Computed values

[PBEsol] HfTa2Mn3, (110) film, about 9 Å thick, with Re for the outermost Mn: mean nearest-neighbour distance = 2.624 angstrom, distance between the outermost atomic planes = 6.959 angstrom, distance from a substituted site to the nearest host atom in the film = 2.609 angstrom
[MACE-MPA-0 (machine-learned potential)] CuSnBaSe3 (P21/m) (remark: without LO-TO splitting): highest Γ-point phonon frequency = 162 cm-1
[r2SCAN] TiCa4N4 (P-1), Sc atom occupying a Ti lattice site, site fraction 1/4: ΔE_sub = 2.55 eV
[r²SCAN+D4] Bi3Te2Se2 (C2/m): density of states N(E) averaged over approximately EF ± 0.2 eV = 0.359 states/eV per atom
[r2SCAN] Pt2V5Ti (P-4m2): calculated energy gap = 0.00 eV
[HSE06] RbKC2O2 (Cmcm): average distance between Rb and its 9 nearest neighbours = 2.985 angstrom
[r2SCAN] cesium uranate (I4/mmm), vanadium atom occupying a U lattice site, site fraction 1/5: ΔE_sub = 5.60 eV
[LAK] Ti2SiMoC4 (P3m1), N atom occupying a C lattice site (next to 1 Si and 3 Ti), site fraction 1/16: density of states N(E) averaged over approximately EF ± 0.4 eV = 0.332 states/eV per atom
[PBEsol] Gd2S3 (Pnma), (001) surface, 7.5 Å film: mean nearest-neighbour distance = 2.647 angstrom, film thickness (nucleus to nucleus) = 6.437 angstrom, shortest nearest-neighbor distance = 2.591 angstrom
[PBEsol+DMFT] β-nickel oxalate, neutral vacancy on the O sublattice (2-fold site), 28-atom host supercell (remark: not the ground state): max. long-lived d moment (PM state) = 1.898 μB, maximum instantaneous local moment of a d shell = 1.927 μB
[WC] Pb7SnS6Se2 (P2/m), neutral Se vacancy, 32-atom cell: calculated HOMO-LUMO gap = 0.000 eV
[r2SCAN] Pt2RhTi3, (110)-oriented film, ~8 Å thick ({110} of the parent tetragonal lattice), outermost Pt replaced by Au: vacuum work function = 4.35 eV
[HSE06] Al2Co3W (P4/mmm), (101) face, 7.9 Å slab: vacuum work function = 4.05 eV
[r2SCAN] TiKF2Cl2 (P4/mmm): a-axis length = 3.912 angstrom, c lattice constant = 8.257 angstrom
[r2SCAN] Zn6Rh3TaHf2 (Cmm2): E_form = -0.37 eV/atom
[HSE06+D3(BJ)] hexagonal GaTe (P63/mmc), C substituting for Ga, 1 in 16: density of states N(E) averaged over approximately EF ± 0.4 eV = 0.073 states/eV per atom